crystal & space group & system & theory & remark & result \\
\hline
Pb5Cd3O8 & Imm2 & - & LDA & doubtful: it includes the strain energy of another functional's geometry & heat of formation -1.14 eV per atom \\
FeB2N3 & R32 & spins alternating (10-10) planes & LDA & - & N(E) within ~0.4 eV of EF 0.428 states/eV per atom; largest on-site spin moment 0.792 μB \\